Relaxed structures from a DFT study of La on Hf's site next to Nb on Hf's site in HfO2 (P21/c)

They can include metastable forms and reference structures, such as a clean host or a free molecule. Learned potentials proposed many of the starting structures, and made any amorphous part.

A periodic cell (Hf46LaNbO96, charge +1, net moment 1 μB), relaxed in r2SCAN:
144
Lattice="-4.2421 10.3633 -5.2226 4.2421 10.3633 5.2226 11.0983 -5.1817 -5.2226" pbc="T T T"
Hf 7.761 7.601 -8.957
O 6.181 6.501 -8.032
O 6.536 3.782 -7.864
O 6.694 9.116 -7.728
O 8.447 1.797 -6.992
O 3.38 6.912 -7.017
O 8.632 7.128 -7.021
Hf 5.035 2.771 -6.752
Hf -0.012 7.994 -6.745
Hf 5.115 7.971 -6.74
La 7.437 5.275 -6.357
Hf 7.301 0.207 -6.305
Hf 2.203 5.394 -6.321
Hf 2.203 10.564 -6.304
Hf 7.289 10.582 -6.314
O 9.061 -0.831 -6.053
O 9.111 9.516 -6.092
O 3.919 4.324 -6.046
O -1.187 9.51 -6.023
O 3.938 9.497 -6.04
O 9.524 4.338 -5.944
O 10.871 -3.835 -5.363
O 10.848 6.641 -5.365
O 5.726 1.284 -5.343
O 10.88 1.358 -5.332
O 0.626 6.518 -5.343
O 5.691 6.566 -5.255
O 0.626 11.693 -5.324
O 5.735 11.693 -5.343
O 10.85 11.714 -5.332
O 6.128 3.728 -5.063
O 1.122 9.026 -5.117
O 6.271 9.044 -5.118
O 8.047 0.858 -4.403
O 2.918 6.017 -4.402
O -2.195 11.218 -4.367
O 2.929 11.203 -4.396
O 8.055 11.22 -4.435
O 8.122 6.052 -4.229
Hf 9.756 15.32 -4.153
Hf 9.76 -0.219 -4.132
Hf 4.658 4.961 -4.124
Hf 4.668 10.136 -4.139
Hf -0.455 10.155 -4.134
Hf 9.771 10.151 -4.112
Hf 9.806 4.993 -3.971
Hf 6.859 2.348 -3.679
Hf 12.007 2.336 -3.667
Hf 1.793 7.558 -3.724
Hf 6.864 7.551 -3.673
Hf 12.008 7.589 -3.691
Hf 1.772 12.727 -3.709
Hf 6.852 12.734 -3.713
Hf 11.949 12.735 -3.728
O 8.602 -1.717 -3.425
O 3.481 3.449 -3.409
O 8.605 3.446 -3.432
O 3.505 8.615 -3.439
O 8.604 8.648 -3.421
O -1.679 8.667 -3.398
O -1.553 13.822 -3.43
O 3.484 13.806 -3.442
O 8.51 13.842 -3.433
O 0.21 6.416 -2.751
O 5.296 1.25 -2.713
O 10.414 1.252 -2.713
O 5.294 6.427 -2.686
O 10.459 6.465 -2.679
O 0.166 11.65 -2.712
O 5.279 11.61 -2.728
O 10.411 11.574 -2.72
O 5.305 16.805 -2.719
O 5.801 -1.255 -2.502
O 0.694 3.929 -2.505
O 5.799 3.923 -2.477
O 10.915 3.922 -2.455
O 0.688 9.103 -2.52
O 5.792 9.105 -2.502
O 10.925 9.1 -2.496
O 0.663 14.28 -2.457
O 5.78 14.288 -2.503
O 2.495 1.738 -1.78
O 7.604 1.732 -1.771
O 12.741 1.711 -1.804
O 2.484 6.926 -1.792
O 12.75 6.917 -1.796
O 2.491 12.106 -1.803
O 7.581 12.069 -1.813
O 2.493 17.303 -1.781
O 7.586 6.956 -1.738
Hf -0.836 7.852 -1.626
Hf -0.876 2.809 -1.531
Hf 4.23 2.804 -1.518
Hf 9.32 2.81 -1.505
Hf 4.216 7.992 -1.519
Hf 9.326 8.002 -1.506
Nb -0.868 13.248 -1.515
Hf 4.229 13.165 -1.535
Hf 1.325 0.217 -1.094
Hf 1.361 5.381 -1.089
Hf 6.435 5.406 -1.08
Hf 11.562 5.417 -1.058
Hf 1.308 10.615 -1.113
Hf 6.419 10.567 -1.084
Hf 1.346 15.788 -1.073
O 3.069 4.329 -0.81
O 8.171 4.347 -0.829
O 13.274 4.314 -0.815
O 3.031 9.52 -0.834
O 8.158 9.511 -0.808
O 3.054 14.69 -0.831
O 4.859 6.53 -0.099
O 9.973 6.524 -0.098
O 4.855 11.696 -0.117
O 5.368 3.85 0.131
O 10.454 3.846 0.115
O 0.262 3.862 0.107
O 5.342 9.033 0.107
O 10.481 9.025 0.108
O 0.244 14.244 0.106
O 5.364 14.198 0.1
O 0.257 19.399 0.074
O 0.329 9.11 0.184
O 2.072 6.027 0.824
O 7.156 6.029 0.843
O 12.289 6.056 0.814
O 2.032 11.23 0.804
O 7.169 11.222 0.817
O 2.071 16.4 0.83
Hf 3.822 4.993 1.086
Hf 8.896 4.974 1.093
Hf 3.772 10.163 1.073
Hf 8.898 10.151 1.085
Hf 3.807 15.313 1.06
Hf 6.009 7.57 1.524
Hf 11.116 7.565 1.533
Hf 6.01 12.736 1.525
O 2.6 8.639 1.789
O 7.731 8.633 1.797
O 2.633 13.813 1.78
O 4.443 6.44 2.51
O 4.431 11.623 2.485
O 4.915 9.118 2.706
Hf 3.365 7.999 3.691

A periodic cell (Hf46LaNbO96), relaxed in r2SCAN:
144
Lattice="-4.2421 10.3633 -5.2226 4.2421 10.3633 5.2226 11.0983 -5.1817 -5.2226" pbc="T T T"
Hf 7.751 7.6 -8.961
O 6.143 6.53 -8.062
O 6.525 3.778 -7.872
O 6.689 9.125 -7.731
O 8.465 1.773 -6.996
O 3.367 6.917 -7.016
O 8.619 7.137 -7.023
Hf 5.032 2.769 -6.754
Hf -0.013 7.996 -6.743
Hf 5.099 7.988 -6.741
La 7.352 5.309 -6.35
Hf 7.313 0.215 -6.312
Hf 2.193 5.395 -6.32
Hf 2.194 10.571 -6.301
Hf 7.297 10.595 -6.322
O 3.913 4.333 -6.051
O 9.115 9.519 -6.097
O 9.052 -0.85 -6.041
O 9.323 4.333 -5.976
O -1.182 9.516 -6.025
O 3.928 9.503 -6.035
O 10.869 -3.839 -5.371
O 10.849 6.609 -5.373
O 5.726 1.28 -5.346
O 10.865 1.331 -5.328
O 0.615 6.52 -5.342
O 0.622 11.696 -5.321
O 5.733 11.695 -5.346
O 10.859 11.708 -5.324
O 5.629 6.6 -5.229
O 1.119 9.026 -5.111
O 6.272 9.053 -5.122
O 6.092 3.723 -5.049
O 8.043 0.858 -4.404
O 2.893 6.01 -4.392
O -2.201 11.216 -4.363
O 2.926 11.205 -4.394
O 8.055 11.221 -4.431
O 8.116 6.065 -4.222
Hf 9.747 15.319 -4.164
Hf 9.765 -0.209 -4.132
Hf 9.808 4.95 -4.078
Hf 4.639 4.968 -4.114
Hf 4.665 10.132 -4.137
Hf -0.463 10.15 -4.124
Hf 9.776 10.152 -4.115
Hf 6.854 2.349 -3.681
Hf 12.015 2.373 -3.693
Hf 6.865 7.548 -3.673
Hf 1.77 7.556 -3.709
Hf 12.001 7.571 -3.692
Hf 1.764 12.721 -3.697
Hf 6.847 12.731 -3.718
Hf 11.976 12.736 -3.706
O 8.584 -1.702 -3.419
O 3.473 3.449 -3.406
O 8.597 3.437 -3.434
O -1.649 8.648 -3.407
O 3.498 8.613 -3.436
O 8.6 8.656 -3.421
O -1.555 13.816 -3.436
O 3.478 13.805 -3.436
O 8.498 13.846 -3.436
O 5.291 1.25 -2.713
O 10.418 1.261 -2.716
O 0.206 6.427 -2.734
O 5.291 6.422 -2.674
O 10.454 6.448 -2.709
O 0.161 11.646 -2.706
O 5.277 11.609 -2.729
O 10.407 11.573 -2.716
O 5.301 16.804 -2.725
O 5.798 -1.252 -2.5
O 0.69 3.927 -2.502
O 5.792 3.922 -2.469
O 10.912 3.919 -2.483
O 0.693 9.115 -2.515
O 5.79 9.106 -2.502
O 10.929 9.098 -2.502
O 0.658 14.275 -2.455
O 5.775 14.286 -2.504
O 2.492 1.738 -1.777
O 7.602 1.729 -1.773
O 12.744 1.726 -1.789
O 2.488 6.931 -1.783
O 12.743 6.913 -1.797
O 2.486 12.098 -1.793
O 7.577 12.071 -1.814
O 2.495 17.299 -1.776
O 7.578 6.963 -1.729
Hf -0.883 2.809 -1.532
Hf 4.224 2.809 -1.511
Hf 9.323 2.811 -1.522
Hf -0.838 7.955 -1.526
Hf 4.221 7.99 -1.518
Hf 9.33 7.994 -1.519
Nb -0.874 13.232 -1.521
Hf 4.219 13.162 -1.529
Hf 1.325 0.214 -1.092
Hf 1.34 5.396 -1.093
Hf 6.435 5.404 -1.076
Hf 11.547 5.411 -1.085
Hf 1.315 10.576 -1.082
Hf 6.422 10.564 -1.084
Hf 1.344 15.781 -1.069
O 3.063 4.334 -0.814
O 8.164 4.338 -0.825
O 13.274 4.32 -0.826
O 3.071 9.535 -0.836
O 8.162 9.51 -0.813
O 3.054 14.689 -0.825
O 4.861 6.53 -0.092
O 9.966 6.514 -0.112
O 4.865 11.697 -0.116
O 5.362 3.849 0.137
O 10.454 3.844 0.104
O 0.26 3.857 0.105
O 5.361 9.028 0.112
O 10.476 9.016 0.105
O 0.238 14.222 0.102
O 5.36 14.2 0.105
O 0.26 19.398 0.078
O 0.398 9.028 0.158
O 2.07 6.029 0.82
O 7.158 6.024 0.847
O 12.278 6.055 0.8
O 2.049 11.224 0.819
O 7.173 11.222 0.817
O 2.066 16.386 0.83
Hf 3.811 4.995 1.084
Hf 8.895 4.968 1.09
Hf 8.902 10.146 1.081
Hf 3.785 10.154 1.08
Hf 3.806 15.325 1.08
Hf 6.01 7.566 1.529
Hf 11.117 7.563 1.527
Hf 6.006 12.735 1.525
O 2.652 8.617 1.797
O 7.735 8.627 1.795
O 2.628 13.813 1.785
O 4.448 6.433 2.516
O 4.434 11.62 2.485
O 4.942 9.116 2.714
Hf 3.37 7.994 3.698

A periodic cell (Hf46LaNbO96, charge -1, net moment 1 μB), relaxed in r2SCAN:
144
Lattice="-4.2421 10.3633 -5.2226 4.2421 10.3633 5.2226 11.0983 -5.1817 -5.2226" pbc="T T T"
Hf 7.754 7.555 -8.916
O 6.185 6.427 -7.939
O 6.668 3.922 -7.748
O 6.669 9.094 -7.721
O 8.491 1.703 -7.031
O 3.332 6.924 -7.019
O 8.475 6.921 -7.003
Hf -0.02 7.985 -6.753
Hf 5.072 7.994 -6.751
Hf 5.101 2.816 -6.745
Hf 7.317 0.22 -6.31
Hf 2.191 5.395 -6.303
Nb 7.261 5.421 -6.338
Hf 2.169 10.562 -6.307
Hf 7.317 10.575 -6.314
O 8.946 4.307 -6.243
O -1.169 9.529 -6.07
O 9.044 -0.87 -6.041
O 3.899 4.315 -6.04
O 3.914 9.509 -6.039
O 9.047 9.51 -6.042
O 10.87 -3.846 -5.316
O 5.723 1.315 -5.343
O 10.82 1.316 -5.324
O 0.614 6.521 -5.333
O 5.546 6.553 -5.35
O 0.618 11.703 -5.335
O 5.735 11.684 -5.322
O 10.852 11.71 -5.328
O 6.206 3.816 -5.13
O 1.12 9.014 -5.127
O 6.226 9.043 -5.116
O 7.685 5.972 -4.485
O 8.002 0.788 -4.381
O 2.897 6.01 -4.382
O -2.18 11.206 -4.392
O 2.907 11.193 -4.381
O 8.039 11.212 -4.396
Hf 4.669 4.976 -4.155
Hf 9.767 -0.223 -4.134
La 9.714 5.058 -4.092
Hf -0.449 10.144 -4.141
Hf 9.776 10.149 -4.127
Hf 4.642 10.156 -4.135
Hf 9.79 15.313 -4.129
Hf 6.847 2.341 -3.685
Hf 11.976 2.382 -3.698
Hf 1.761 7.558 -3.701
Hf 6.803 7.598 -3.702
Hf 12.052 7.594 -3.685
Hf 1.758 12.735 -3.705
Hf 6.873 12.737 -3.69
Hf 11.997 12.734 -3.701
O -1.583 8.577 -3.495
O 8.626 8.561 -3.474
O 8.601 -1.759 -3.444
O 8.586 3.229 -3.393
O 3.499 3.44 -3.433
O 3.5 8.611 -3.437
O -1.616 13.808 -3.447
O 3.49 13.805 -3.444
O 8.593 13.816 -3.423
O 5.267 1.234 -2.717
O 10.423 1.224 -2.706
O 0.193 6.441 -2.717
O 5.284 6.445 -2.701
O 0.191 11.623 -2.742
O 5.295 11.62 -2.72
O 10.404 11.636 -2.726
O 5.281 16.791 -2.715
O 10.564 6.582 -2.569
O 5.794 -1.264 -2.515
O 0.71 3.94 -2.497
O 5.8 3.928 -2.507
O 0.696 9.127 -2.543
O 5.785 9.118 -2.495
O 10.911 9.152 -2.503
O 0.69 14.294 -2.505
O 5.789 14.288 -2.487
O 10.984 3.85 -2.381
O 12.752 1.705 -1.797
O 2.49 1.755 -1.776
O 2.483 6.938 -1.779
O 7.643 6.879 -1.842
O 12.834 6.879 -1.787
O 2.508 12.104 -1.805
O 7.602 12.103 -1.783
O 2.492 17.288 -1.792
O 7.556 1.717 -1.728
Hf -0.853 2.811 -1.506
Hf 4.222 2.816 -1.526
Hf 9.323 2.769 -1.507
Hf -0.89 8.008 -1.544
Hf 4.214 7.99 -1.514
Hf 9.353 7.987 -1.518
Hf -0.875 13.194 -1.537
Hf 4.222 13.173 -1.524
Hf 1.334 0.215 -1.085
Hf 1.318 5.414 -1.079
Hf 6.443 5.398 -1.098
Hf 11.587 5.401 -1.058
Hf 1.341 10.58 -1.103
Hf 6.433 10.59 -1.081
Hf 1.327 15.763 -1.081
O 3.059 4.344 -0.826
O 8.183 4.336 -0.844
O 13.307 4.312 -0.798
O 3.091 9.54 -0.833
O 8.154 9.509 -0.837
O 3.057 14.693 -0.823
O -0.105 11.83 -0.167
O 4.865 6.52 -0.108
O 9.971 6.507 -0.078
O 4.867 11.708 -0.106
O 0.347 8.955 0.01
O 0.262 3.846 0.12
O 5.363 3.849 0.105
O 5.369 9.024 0.115
O 10.463 9.009 0.101
O 5.354 14.209 0.116
O 0.264 14.268 0.128
O 0.271 19.391 0.108
O 10.465 3.843 0.152
O 2.059 6.043 0.82
O 7.17 6.039 0.803
O 12.299 6.033 0.833
O 2.072 11.209 0.833
O 7.166 11.212 0.826
O 2.066 16.394 0.812
Hf 3.788 4.973 1.079
Hf 8.905 4.963 1.089
Hf 3.794 10.149 1.095
Hf 8.897 10.14 1.075
Hf 3.806 15.347 1.087
Hf 11.105 7.547 1.525
Hf 6.003 7.554 1.522
Hf 6.011 12.747 1.528
O 2.628 8.623 1.789
O 7.734 8.617 1.779
O 2.658 13.827 1.803
O 4.436 6.433 2.499
O 4.453 11.618 2.504
O 4.933 9.107 2.723
Hf 3.357 7.983 3.695
